DFT results

Task: estimate the DFT-r2SCAN result for monoclinic manganese palladium hydride (MnPdH3) [C2/c, No. 15].
Answer: atomic volume 8.3 A^3/atom

Task: estimate the DFT-PBE result for tetragonal Sb1 Te1 U2 [P4/mmm, No. 123].
Answer: atomic volume 26.3 A^3/atom